DFT results

| formula | symmetry | theory | result |
|---|---|---|---|
| SbSeI | Pnma | r2SCAN+rVV10 | hole mass in the heaviest direction 1.57 mₑ; holes' distance to the next band at their edge 0.09 eV; electrons' least distance to the next band, among the states near their edge 0.00 eV; holes' least distance to the next band, among the states near their edge 0.00 eV |
| W$_2$MoSe$_6$ | P-62m | DFT (r2SCAN) | hole mass in the heaviest direction 2.98 mₑ; holes' distance to the next band at their edge 0.00 eV; electrons' least distance to the next band, among the states near their edge 0.15 eV; holes' least distance to the next band, among the states near their edge 0.00 eV; mean mass of the heavier carrier 1.04 mₑ |